compound	space group	theory	result
orthorhombic Sn4Pb3Ce3	Cmmm	r²SCAN	Ce 5d electron count per atom (filled states) 2.3; barycentre of the filled part of the Ce 5d band referenced to the Fermi energy -2.27 eV; Ce 4f electron count per atom (filled states) 1.2; barycentre of the filled part of the Ce 4f band referenced to the Fermi energy -0.39 eV; Pb 6s electron count per atom (filled states) 1.6; barycentre of the filled part of the Pb 6s band referenced to the Fermi energy -8.48 eV
trigonal AlMn8V3	P3m1	r²SCAN	mean Bader atomic volume of vanadium 12.0 Å^3; mean Bader atomic volume of manganese 13.9 Å^3; mean Bader atomic volume of aluminum 11.2 Å^3
tetragonal NiCs2SF6	I4/mmm	r2SCAN+U	hole effective mass mh* in the (001) plane 29 m0; c-axis hole effective mass 35 m0
monoclinic Sn8GaAu2	C2/m	r²SCAN	formation energy 0.06 eV per atom